Computed values

compound	system	method	remark	result
a rearranged form of amorphous Si3N4 with F and NH, after replacing 3.4 N per nm² by 3 F each	1.16 nm² cell	HSE06//r2SCAN+rVV10	a rebuilt layer, which a real surface needn't reach; one patch of a glass that a learned potential made	LUMO level of the upper half of the slab relative to vacuum -1.85 eV
palladium diffusion along the Σ11 (113)[1-10] symmetric tilt grain boundary in face-centered cubic rhodium	-	GGA-PBEsol	the same calculation in r2SCAN missed its lab check	vacancy-mediated migration barrier of substitutional Pd on Rh sites along [1-10], as an Pd–vacancy pair 1.04 eV; vacancy-mediated migration barrier of substitutional Pd on Rh sites along [33-2], as an Pd–vacancy pair 2.01 eV
bare Pt(111)	ordered monolayer of the amine C12H27N (R-NH2 → RNH2*, R = dodecyl), 4.28 molecules per nm², 2 per cell	BEEF-vdW on rev-vdW-DF2 geometries	not checked against measurements	energy of reaction per attached molecule starting from the unfunctionalised substrate and the gas (negative if downhill) -1.23 eV; φ (uncoated substrate) 5.92 eV
solute Ga at the Mo(110)/bcc-Ta(110) CSL heterointerface	area per solute 0.63 nm², surface cell ratio 9:8, relative rotation 19.5°, residual Ta strain 1.1% / 1.1%	GGA-PBEsol	the same calculation in r2SCAN missed its lab check; an idealized interface, with no sites tried inside the Ta; an atom of the conductor has entered the other material	ΔW_sep per solute atom (Rice-Wang), solute on the Mo fracture surface, negative for embrittlement -1.42 eV
a-In-Ga-O (cation ratio In:Ga = 1:5)	Ga atom (bonded to 4 O; 2.87 Å from the defect) at interstitial H (charge -1; as H on metal; nearest metals Ga at 1.5 Å, Ga at 2.3 Å, Ga at 2.9 Å, Ga at 3.3 Å and In at 3.4 Å)	r²SCAN	such values missed their lab check; a learned potential made the glass; usually not the lowest form at this charge	C_Q(⁷¹Ga) -25.8 MHz; asymmetry parameter η of the electric field gradient tensor 0.64
anatase TiO2 supercell of 16 formula units with 1 Nd and 1 Ta substituting for Ti	most favorable arrangement found, cell and ions relaxed, space group Pm, axes referred to ideal anatase, a ≤ b	DFT-LDA	the same calculation in PBEsol on the r2SCAN+rVV10 structure missed its lab check	electronic contribution to the permittivity along a 6.40; b-axis optical permittivity 6.45; optical dielectric constant along the c axis 5.81
amorphous In-Ga-Zn-O (In:Ga:Zn = 5:1:6)	In atom (bonded to 6 O; 3.80 Å from the defect) at an O vacancy with one H 3.2 Å away (charge -1; as H on metal; the missing O was bonded to 1 In, 1 Ga and 1 Zn; the metals nearest to the vacant site are In at 1.7 Å, In at 2.0 Å, In at 2.3 Å, Zn at 2.3 Å and Zn at 3.7 Å)	LAK on r2SCAN geometries	such values missed their lab check, which had only other elements; a learned potential made the glass; the structure isn't a minimum in HSE06; metals trap two of the electrons, and in HSE06 such forms are almost never as stable as charge +1; the sign means little, as η is near 1	QCC C_Q for In-115 116 MHz
Ru(0001) slab with H adatoms in threefold fcc sites at full monolayer coverage	N atom (in a molecule with no bond to the surface; bonded to N and C) of intact adsorbed benzotriazole, surface concentration Γ = 0.99 nm⁻²	r2SCAN on r2SCAN+rVV10 geometries	-	Bader charge on N in the ground state -0.57 e